Calculations on I4/mmm In(101) on P42/mnm TaO2(100) with r2SCAN+rVV10 yield a work of separation of 0.393 J/m^2, a minimum interfacial distance of 2.39 angstrom and a Φ(In) − Φ(TaO₂) of -0.391 eV. Calculations on the P6₃/mmc Ho(0001)/P6₃/mmc Dy(0001) interface with r2SCAN+rVV10 yield a work of separation of 2.60 J/m^2, a minimum interfacial distance of 3.48 angstrom and a Φ(Ho) − Φ(Dy) of -0.00950 eV. With r²SCAN, we obtain for L12 HfAl3 (Pm-3m) a magnetic moment of 0.00 μB/atom. Calculations on Tl(0001) in contact with YAlO₃(001) with r2SCAN+rVV10 (remark: this method failed a lab check: a work of adhesion's change between two substrates) yield a work of separation of 0.560 J/m^2, a min(W_sep, 2γ_metal) of 0.557 J/m^2 and a contact angle of 79.1 degrees. Calculations on Pm-3m Ca3BiN(110) on Pn-3m Ag2O(110) with r2SCAN+rVV10 with HSE06 band edges yield a valence band step from Ag₂O to Ca₃BiN of 1.43 eV and a conduction band step from Ag₂O to Ca₃BiN of 1.11 eV. With r2SCAN+rVV10, we obtain for the I4/mmm CsAuCl₃(001)/I4/mmm Ca₄Sb₂O(001) interface a work of separation of 0.215 J/m^2, a minimum interfacial distance of 2.82 angstrom and an interface dipole of -0.0132 eV. With r2SCAN+rVV10, we obtain for the P4₂/mnm GeO₂(100)/P2₁/c SrNb₂O₆(101) interface a work of separation of 0.912 J/m^2, a minimum interfacial distance of 1.87 angstrom and an interface dipole of 1.37 eV. Calculations on the Fm3̄m Cu(111)/I4̄2d AgGaS₂(101) interface with r2SCAN+rVV10 yield a minimum interfacial distance of 2.29 angstrom and an interface dipole of 0.211 eV.